Simulation summary

[r2SCAN+rVV10] (101)-oriented alpha-cristobalite SiO₂ with 4.9 Q3 Si-OH surface sites per nm², loss peak (mostly the O-H stretch of weakly hydrogen-bonded OH bonded to Si; the higher in wavenumber of 2 such) in the infrared difference spectrum (after less before, reacting groups only, field normal to the surface, 20 cm-1 line width) of the step O-H* + SiMe3(NEt2) → O-SiMe2(NEt2)* + CH4, cell area 1.6 nm² (remark: not checked against measurements; the product may have lower forms): decrease in IR intensity per cell (single-line equivalent, matched by peak height) = 8.4 km/mol